When LaCu2GaSi (space group P4/nmm) is calculated with r2SCAN, the 5d-projected local density of states at the Fermi level per eV per lanthanum atom is 0.67, the 4f-projected local density of states at the Fermi level per eV per lanthanum atom is 0.081, the 3d-projected local density of states at the Fermi level per eV per copper atom is 0.13, the 4s-projected local density of states at the Fermi level per eV per gallium atom is 0.035, the 4p-projected local density of states at the Fermi level per eV per gallium atom is 0.40 and the 3p-projected local density of states at the Fermi level per eV per silicon atom is 0.37.

We ran r2SCAN on LaMg₃ (space group P6₃/mmc) and found that its 5d-projected local density of states at the Fermi level per eV per lanthanum atom is 2.20 and its 4f-projected local density of states at the Fermi level per eV per lanthanum atom is 0.086.

We ran r²SCAN+U+rVV10 on CuI₆MnRb₂ (space group Cm) and found that its 3d-projected local density of states at the Fermi level per eV per copper atom is 0.22, its 3d-projected local density of states at the Fermi level per eV per manganese atom is 0.060 and its 5p-projected local density of states at the Fermi level per eV per iodine atom is 0.11.

We ran r2SCAN on Ni₄P₄VZr₄ (space group I4/m) and found that its 4d-projected local density of states at the Fermi level per eV per zirconium atom is 0.75, its 3d-projected local density of states at the Fermi level per eV per vanadium atom is 1.14, its 3d-projected local density of states at the Fermi level per eV per nickel atom is 0.81 and its 3p-projected local density of states at the Fermi level per eV per phosphorus atom is 0.16.

When Mg2ZnGa2 (space group Amm2) is calculated with r2SCAN, the 3d-projected local density of states at the Fermi level per eV per zinc atom is 0.009, the 4s-projected local density of states at the Fermi level per eV per gallium atom is 0.077 and the 4p-projected local density of states at the Fermi level per eV per gallium atom is 0.40.

When AlGa₂Mg (space group P4/mmm) is calculated with r2SCAN, the 4s-projected local density of states at the Fermi level per eV per gallium atom is 0.12, the 4p-projected local density of states at the Fermi level per eV per gallium atom is 0.29 and the 3p-projected local density of states at the Fermi level per eV per aluminum atom is 0.25.

When MnP-type PdSi (space group Pnma) is calculated with r2SCAN, the 4d-projected local density of states at the Fermi level per eV per palladium atom is 0.16 and the 3p-projected local density of states at the Fermi level per eV per silicon atom is 0.24.

When BiZr4N2S (space group P-6m2) is calculated with r2SCAN, the 6s-projected local density of states at the Fermi level per eV per bismuth atom is 0.007, the 6p-projected local density of states at the Fermi level per eV per bismuth atom is 0.36, the 4d-projected local density of states at the Fermi level per eV per zirconium atom is 0.71, the 2p-projected local density of states at the Fermi level per eV per nitrogen atom is 0.061 and the 3p-projected local density of states at the Fermi level per eV per sulfur atom is 0.059.